Computed values

We ran rev-vdW-DF2 on Si2Cl6 adsorbed on silicon-terminated PtSi(011) (lattice axes b < a < c) with a precoverage of 5.1 F per nm² (surface cell area 1.58 nm²) and found that its Bader net charge Q_ads is 0.03 e, its adsorption-induced work function change is -0.15 eV and its highest harmonic wavenumber of the adsorbate is 593 cm-1.